PBEsol predicts that a mercury-on-gallium substitution in Ga1 Li3 Sr1 Te4 (space group P-43m) (1/4 substitution) has a unit-cell edge length a of 6.569 Å, an average bond length at the dopant site (4 nearest neighbors) of 2.843 Å and a change in cell volume per atom of 2.237 %.

PBEsol gives a (110)-oriented Si4 Ti1 W1 surface (space group F222) (4.0 Å slab) an E_surf of 2.18 J m⁻².